Calculated properties

HSE06 ΔSCF on r2SCAN+rVV10 geometries gives an O atom (in C3H8ClOSi; bonded to H and Si; donating an H bond to O) of the adsorbed product of the step O-Si(nPr)Cl2* + H2O → O-Si(nPr)Cl(OH)* + HCl (earlier: Si(nPr)Cl3 binds at O-H and loses Cl as HCl) on amorphous SiO2 with a surface OH density of 4.1 nm⁻² (coverage 0.69 per nm²) (remark: its lab check passed, but had no case like this; one small patch, and a learned potential made the glass; the surface is metastable, as it has a lower form; the product may have lower forms) a core-level O 1s binding energy (from the vacuum level of the adsorbate-free surface, calibrated to one measured line) of 538.18 eV and a core-level O 1s binding-energy shift (relative to the substrate's own line) of 0.01 eV.
HSE06 ΔSCF on r2SCAN+rVV10 geometries predicts that a surface O atom (bonded to 3 Al, and to Ta of the adsorbate; level with the adsorbate-free surface's top heavy atom; one of 3 alike) beside intact adsorbed TaCl5 on bare α-Al2O3(0001) (coverage 0.73 per nm²) (remark: its lab check passed, but had no case like this) has a core-level O 1s binding energy (from the vacuum level of the adsorbate-free surface, calibrated to one measured line) of 536.32 eV and a core-level O 1s binding-energy shift (relative to the substrate's own line) of 1.08 eV.
PBEsol ΔSCF on r2SCAN+rVV10 geometries gives an O atom (bonded to C; O-C 1.14 Å) of intact adsorbed W(CO)6 on Mo(110), with half a layer of O in threefold hollows (2×1) (coverage 0.89 per nm²) (remark: its lab check passed, but had no case like this; at best metastable, as a reacted form is lower) a core-level O 1s binding energy (from the Fermi level, calibrated to one measured line) of 533.02 eV.
r2SCAN ΔSCF on r2SCAN+rVV10 geometries predicts that a surface O atom (bonded to H and Si, and to Zr of the adsorbate; level with the adsorbate-free surface's top heavy atom; one of 2 alike) beside intact adsorbed ZrCl4 on Si(100)-(2×1) slab with one OH at the same end of every dimer in a row and one H at the opposite end (coverage 0.85 per nm²) (remark: its lab check passed, but had no case like this) has a core-level O 1s binding energy (from the vacuum level of the adsorbate-free surface, calibrated to one measured line) of 537.13 eV.
PBEsol ΔSCF on r2SCAN+rVV10 geometries predicts that a surface O atom (bonded to Zr, and to Zr of the adsorbate; accepting an H bond from O; 0.4 Å above the adsorbate-free surface's top heavy atom) beside the adsorbed product of the step O-Zr(NMe2)3* + H2O → O-Zr(NMe2)2(OH)* + HNMe2 (earlier: Zr(NMe2)4 binds at O-H and loses NMe2 as HNMe2) on hydroxylated m-ZrO2(-111) slab with 4.5 bridge-bonded OH per nm² of surface (coverage 0.75 per nm²) (remark: its lab check passed, but had no case like this; the product may have lower forms) has a core-level O 1s binding energy (from the vacuum level of the adsorbate-free surface, calibrated to one measured line) of 534.73 eV and a core-level O 1s binding-energy shift (relative to the substrate's own line) of -0.10 eV.
r2SCAN ΔSCF on r2SCAN+rVV10 geometries gives a surface O atom (bonded to 2 Hf, and to C of the adsorbate; level with the adsorbate-free surface's top heavy atom) beside intact adsorbed acetic acid on clean (-111)-oriented monoclinic HfO2 surface (coverage 0.76 per nm²) (remark: its lab check passed, but had no case like this; at best metastable, as a reacted form is lower) a core-level O 1s binding energy (from the vacuum level of the adsorbate-free surface, calibrated to one measured line) of 536.60 eV, a core-level O 1s binding-energy shift (relative to the substrate's own line) of 1.12 eV, an initial-state part of the O 1s shift (relative to the substrate's own line) of 0.33 eV and a final-state (screening) part of the O 1s shift (relative to the substrate's own line) of 0.79 eV.
HSE06 ΔSCF on r2SCAN+rVV10 geometries predicts that a surface O atom (bonded to Ga, and to Si of the adsorbate; 0.3 Å below the adsorbate-free surface's top heavy atom) beside reacted SiHCl3 (split into Cl2HSi (on O and Zn) and Cl (on Ga)) on bare non-crystalline InGaZnO4 (coverage 0.86 per nm²) (remark: its lab check passed, but had no case like this; one small patch, and a learned potential made the glass; other products may be lower) has a core-level O 1s binding energy (from the vacuum level of the adsorbate-free surface, calibrated to one measured line) of 537.37 eV and a core-level O 1s binding-energy shift (relative to the substrate's own line) of 1.32 eV.
r2SCAN ΔSCF on r2SCAN+rVV10 geometries predicts that an O atom (bonded to C and Si) of intact adsorbed Si(OEt)4 on bare RuAl(110) (coverage 1.00 per nm²) (remark: its lab check passed, but had no case like this; at best metastable, as a reacted form is lower) has a core-level O 1s binding energy (from the Fermi level, calibrated to one measured line) of 531.76 eV.